Simulation summary

hexagonal YH3O3 (P63/m) was studied in HSE, where its computed Eg equals 5.58 eV.
a (001)-oriented Bi2O2S surface (#58) (film thickness 7.6 Å) was studied in GGA-PBEsol, where its surface formation energy equals 0.56 J/m2.
MgSc2Hf (#123) was studied in GGA-PBEsol, where its density of electronic states g(E) within roughly 0.2 eV on either side of the Fermi level equals 1.095 states/eV per atom, its mean carrier speed at the Fermi energy equals 2.104 10⁵ m/s, its Voigt–Reuss–Hill shear modulus equals 36.27 GPa, its VRH Young's modulus equals 90.98 GPa, its C11 equals 119.0 GPa and its C12 equals 21.81 GPa.
The (110) surface of SrCO3 (Ama2) (5.4 Å film) was studied in HISS, where its computed Eg equals 5.93 eV.
Within r²SCAN, a (100)-oriented InAl2P2As surface (#119) (film thickness 8.0 Å) is found to have an E_vac − E_CBM of 4.07 eV.
Within MACE-MPA-0+D3(BJ) (machine-learned potential), BaBi2B2O7 (#155) is found to have a maximum zone-centre phonon frequency ω_max of the modelled cell of 880.2 cm-1.
Within PET-OMat-S (machine-learned potential), a (010)-oriented Nb3V5 surface (#65) (film thickness 11.1 Å) is found to have a surface formation energy of 2.13 J/m2.
a (0001)-oriented Ag7Cu2 surface (#148) (film thickness 13.6 Å) was studied in r2SCAN+rVV10, where its E_vac − EF equals 4.53 eV.